Simulation summary

Within r²SCAN-L, D019 Ir3W(10-11) surface in P6_3/mmc (16.1 Å film) is found to have a vacuum work function of 4.83 eV. Zn-site Ga (GaZn) (site 2 of 2) in orthorhombic CdHgS3Zn in Pmm2 (1 in 4) was studied in r²SCAN+D3(BJ)-ATM, where its ΔE_sub equals 1.03 eV. Within DFT-LDA, a neutral Mg vacancy (site 1 of 4) in Mg9In2Al in P4/mmm (48-atom cell, from the pure elements) (remark: doubtful: it includes the strain energy of another functional's geometry) is found to have an energy of formation of 0.85 eV. orthorhombic BPd2(110) surface in Pnnm (6.9 Å film) was studied in vdW-DF, where its calculated band gap equals 0.00 eV.